* Hf2TiS3Se3 in No. 8, 2D sheet, layer count 1: r2SCAN+D3(BJ) electron affinity 5.4 eV